Computed values

Within EAM (force field), intermetallic PdAu (R3̄m, no. 166) ((101̄0) biaxial strain, ε = +2.4%) is found to have a volume of 16.1 Å³ per atom.